First-principles data

Crystal	Space group	Method	Result
AgZr4S8	R-3m	r2SCAN	average Bader volume of Ag 19.0 Å3; average Bader volume of Zr 12.5 Å3; average Bader volume of S 28.9 Å3
BaSrSnBr6	P42nm	r2SCAN+rVV10	average Bader volume of Ba 28.6 Å3; average Bader volume of Sr 19.8 Å3; average Bader volume of Sn 23.8 Å3; average Bader volume of Br 45.0 Å3
Hf$_{3}$PdPt$_{2}$ZnIn$_{2}$	No. 38	r2SCAN	average Bader volume of Hf 14.1 Å3; average Bader volume of Pd 20.1 Å3; average Bader volume of Pt 25.0 Å3; average Bader volume of Zn 14.3 Å3; average Bader volume of In 19.3 Å3
Ni13Ir3	Amm2	r2SCAN	average Bader volume of Ni 10.4 Å3; average Bader volume of Ir 15.7 Å3
yttrium nickel oxide (YNiO$_{3}$)	No. 62	r2SCAN+U	average Bader volume of Y 11.8 Å3; average Bader volume of Ni 7.3 Å3; average Bader volume of O 11.3 Å3
BaRuSnP	P4/nmm	r2SCAN+rVV10	average Bader volume of Ba 28.2 Å3; average Bader volume of Ru 17.1 Å3; average Bader volume of Sn 33.8 Å3; average Bader volume of P 21.6 Å3
lanthanum rhodium carbide (La$_{2}$Rh$_{5}$C$_{3}$)	No. 127	r2SCAN	average Bader volume of La 20.1 Å3; average Bader volume of Rh 18.0 Å3; average Bader volume of C 9.6 Å3
potassium gold oxide (KAuO$_{2}$)	No. 47	r2SCAN	average Bader volume of K 17.1 Å3; average Bader volume of Au 19.0 Å3; average Bader volume of O 13.7 Å3
InGaRhS4	Imma	r2SCAN	average Bader volume of In 14.6 Å3; average Bader volume of Ga 15.7 Å3; average Bader volume of Rh 14.6 Å3; average Bader volume of S 23.4 Å3
KMnInF6	P-31c	r2SCAN+U	average Bader volume of K 20.9 Å3; average Bader volume of Mn 10.3 Å3; average Bader volume of In 11.4 Å3; average Bader volume of F 17.5 Å3
Ba3Ti3O6(BO3)2	P-62m	r2SCAN	average Bader volume of Ba 22.4 Å3; average Bader volume of Ti 6.9 Å3; average Bader volume of B 1.7 Å3; average Bader volume of O 13.7 Å3
Y$_{2}$GeNbN$_{5}$	No. 36	r2SCAN	average Bader volume of Y 12.3 Å3; average Bader volume of Ge 8.4 Å3; average Bader volume of Nb 10.0 Å3; average Bader volume of N 13.2 Å3